Al4 In1 N5 in P21, No. 4 | r2SCAN | volume per atom: 11 A^3/atom
Ba2RuGe3 in P-62m | r2SCAN | magnetic moment: 0.0 μB/atom
AgIrO3 in Pmma | r2SCAN | volumetric mass density: 9.50 g cm⁻³ | atomization energy per atom: 4.30 eV/atom | DOS at EF: 0.533 per eV per atom
B1 Mg2 O5 Sc1 in Pbam, No. 55 | r2SCAN | volume per atom: 10 A^3/atom